Calculated properties

1. beryllium and germanium co-doped zinc blende AlN, 12.5 at.% Be and 12.5 at.% Ge on the cation sublattice, fully relaxed Al<sub>36</sub>Be<sub>6</sub>Ge<sub>6</sub>N<sub>48</sub> supercell, one special quasi-random structure: r2SCAN+rVV10 volume per cation 20.29 Å^3
2. β-ZrF<sub>4</sub>(100) slab, ligand transfer F* + GaCl3 → Cl* + GaFCl2, which hands Cl to a top Zr atom (originally bonded to 6 F), simulation cell with a 1.54 nm² cross-section parallel to the surface: r2SCAN+rVV10 (remark: this method missed its lab check on barriers; a higher saddle may lie on the way) intrinsic barrier from the adsorbed state 0.45 eV, transition-state energy relative to the separated reactants -0.86 eV, reverse activation energy from the adsorbed products 0.08 eV, overall energy barrier, desorption included (largest energy rise from any state to any later state) 1.92 eV
3. gas-phase protolysis PtH2(MeCp)(CH3) + H2 → PtH3(MeCp) + CH4: CCSD(T)//ωB97X-D3(BJ) (remark: the same calculation in ωB97M-V missed its lab check on transition metals' reaction enthalpies) enthalpy of reaction at 298 K -77.5 kJ mol⁻¹
4. MeOH adsorbed on AlN(10-10), with one F on each top Al and one H on each top N, coverage 1.08 per nm², intact: r2SCAN+rVV10 closest H···O hydrogen-bonding contact, surface N-H as donor 2.06 Å, largest change in C-O bond length on adsorption 0.013 Å, largest change in O-H bond length on adsorption 0.006 Å, largest change in C-H bond length on adsorption -0.003 Å
5. amorphous In-Ga-Zn oxide (In:Ga:Zn = 3:2:1), Ga atom (bonded to 4 O; 3.99 Å from the defect) at an O vacancy (charge 0; the missing O was bonded to 2 In, 1 Ga and 1 Zn; nearest metals In at 1.7 Å, Ga at 1.8 Å, Zn at 2.2 Å, In at 2.4 Å and In at 3.4 Å): r2SCAN meta-GGA (remark: not checked against measurements; a learned potential made the glass; with the core hole its sign may differ) Ga 1s binding energy shift in the initial-state approximation, relative to the Ga mean in the pristine film 0.10 eV, initial-state Ga 1s core-level binding energy shift relative to the same atom in the defect-free structure 0.14 eV
6. a-InZnO (In:Zn = 1:1), O atom (of a hydroxyl; neighbours Zn at 1.93 Å (which has 4 O), Zn at 1.94 Å (4 O); H at 0.980 Å; 0.98 Å from the defect) at interstitial H (charge -1; as a hydroxyl; nearest metals Zn at 2.5 Å, Zn at 2.6 Å, Zn at 2.7 Å, In at 2.9 Å and Zn at 3.2 Å): HSE06 on r2SCAN geometries (remark: such values missed their lab check; a learned potential made the glass; it may ionize in a larger cell; metals trap two of the electrons, and in HSE06 such forms are almost never as stable as charge +1; the sign means little, as η is near 1) ¹⁷O C_Q 6.43 MHz, asymmetry η<sub>Q</sub> of the quadrupole coupling tensor 0.84
7. ScAl [Pm-3m, #221]: PBEsol on rescaled r2SCAN geometries (remark: not checked against measurements) bulk ballistic G/A along [100] (T = 300 K) 0.372 ×10¹⁵ S/m²
8. rutile TiO2 [P42/mnm], Mo on Ti's site, net spin 2 μB at charge 0 and 3 μB at charge -1, in a metastable form at charge 0: HSE06 hybrid DFT (remark: depends on the cell's size; the host also self-traps holes; such energies were too low in their lab check) vertical PL energy, valence band hole captured by the defect at q = -1 2.02 eV